Simulation summary

Sr₂Nb₅O₉ (001)/Hg₂GeSe₄ (001) junction by r2SCAN+rVV10 (remark: this method failed a lab check: work of separation) => work of separation 1.38 J/m²
cubic CdS (110) on InP (110) by r2SCAN+rVV10 with HSE06 band edges => valence offset (film less substrate) -0.87 eV [measured: the interface of InP with CdS: valence band offset 0.77 eV (in size, (100) face, crystalline CdS on InP(100), photoemission)]
film of Rh (111) on rutile-structured SiO₂ (110) by r2SCAN+rVV10 with HSE06 band edges => electron barrier 3.64 eV
La3Ni on amorphous SiO2 by r²SCAN (remark: a learned potential made the glass) => effective work function 3.112 eV, work function of the parted electrode 2.632 eV
TiGa₃ (112) contact on ZnPdF₆ (01-12) by r2SCAN+rVV10 with HSE06 band edges (remark: this method failed a lab check: a barrier's change between two metals on one substrate) => electron barrier 0.56 eV, hole barrier 3.34 eV
CsCl (110) on Ge₃N₄ (10-10) by r2SCAN+rVV10 with HSE06 band edges => valence offset (film less substrate) -1.60 eV, conduction offset (film less substrate) 1.16 eV
CuInTe₂ (110)/ZnSnSb₂ (110) junction by r2SCAN+rVV10 => work of separation 1.10 J/m², shortest distance across 2.53 Å, interface dipole -0.01 eV
P63/mmc Co(0001) on R-3m LiCoO2(0001) by r2SCAN+rVV10 (remark: this method failed a lab check: work of separation) => work of separation 0.83 J/m²
Pnma Co2Si(100) on P63mc CdSe(11-20) by r2SCAN+rVV10 => shortest distance across 2.33 Å, interface dipole -0.48 eV
Nb/α-Ga₂O₃ (11-20) Schottky contact by r²SCAN => interface energy -2.99 J/m²
K(110) on Sn-ended CaSnO3(010) (orthorhombic perovskite structure) by r2SCAN+rVV10 => spacing 1.56 Å
Ge–Ge₀.₆₂₅Si₀.₃₇₅ heterointerface, coherently strained to (001)-oriented Si₀.₂₅Ge₀.₇₅ by HSE06 + SOC => electron barrier from the first layer into the second -0.172 eV, hole barrier from the first layer into the second 0.337 eV, calculated first layer's gap 0.704 eV, calculated second layer's gap 0.869 eV
AuSn₄ (001)/BaTiSi₃O₉ (0001) junction by r2SCAN+rVV10 => shortest distance across 2.02 Å, interface dipole -0.14 eV
R-3m YOF(0001) on I41/amd YPO4(110) by r2SCAN+rVV10 => work of separation 0.90 J/m², shortest distance across 2.13 Å, interface dipole -0.79 eV
MgF₂ (110)/4H SiC (10-10) junction by r2SCAN+rVV10 => work of separation 0.71 J/m², shortest distance across 1.72 Å, interface dipole -0.76 eV
P63mc BeO(10-10) on Fm-3m Al(100) by r2SCAN+rVV10 (remark: this method missed its lab check) => static permittivity of the film's bulk crystal along the normal 6.71, electronic permittivity of the film's bulk crystal along the normal 2.95
crystalline HfMoN₂/a-Al₂O₃, with 2 interfacial O atoms per nm² by r²SCAN (remark: a learned potential made the glass; this method failed its lab check) => effective work function 4.437 eV
NiSi₂ (111) contact on Ca₄As₂O (001) by r2SCAN+rVV10 with HSE06 band edges (remark: this method failed a lab check: a barrier's change between two metals on one substrate) => electron barrier 0.79 eV, hole barrier 1.07 eV
NbIr/CdZnTe₂ (001) Schottky contact by r2SCAN with HSE06 band edges (remark: this method failed its lab check) => electron barrier 0.83 eV, hole barrier 0.65 eV
Im-3m Mo(100) on Ia-3 In2O3(100) by r2SCAN+rVV10 => shortest distance across 1.94 Å
Y₂C₃ (110)/Au₂O₃ (110) junction by r2SCAN+rVV10 (remark: this method failed a lab check: work of separation) => work of separation 6.77 J/m²
CoSi₂(110) contact to Si(110) with boron substituted for silicon at the interface, 1.59×10¹⁴ per cm² by r²SCAN (remark: another sort of site lies lower; the contact is strongly strained; an idealized interface; this method failed its lab check) => energy relative to the main interface site (in place of Co, in the interior of CoSi2) 0.08 eV
Pm-3n Mo3Ga(111) on P-3m1 La2O3(0001) by r2SCAN+rVV10 => shortest distance across 2.04 Å, interface dipole 1.59 eV
amorphous Lu0.7Y0.3O1.5 on GaN by dielectric-dependent PBE0 (remark: a learned potential made the glass) => calculated insulator gap 5.753 eV